Computed values

rev-vdW-DF2 predicts that the band of the Hf-C stretch of CH3 bonded to Hf (mixed with the torsion of OH bonded to Si; one mode per cell) at the reacting site after the step O-H* + Hf(MeCp)2Me(OMe) → O-Hf(MeCp)2Me* + MeOH on α-cristobalite SiO2(101) with 4.9 single silanols per nm² (1.6 nm² cell) (remark: the product may have lower forms) has a bond length averaged over the stretching bonds of 2.271 angstrom.